We ran r²SCAN+rVV10 on a C atom (in C13H17HfO; bonded to 3 H and O) of the adsorbed product of the step O-H* + Hf(MeCp)2Me(OMe) → O-Hf(MeCp)2(OMe)* + CH4 on low-cristobalite SiO2 (101) facet terminated by single silanols at 4.9/nm² (surface coverage 0.61 nm⁻²) (remark: the product may have lower forms) and found that its r(C-H) is 1.09 Å, its r(C-O) is 1.42 Å and its height above the topmost non-hydrogen atom of the adsorbate-free surface is 2.4 Å.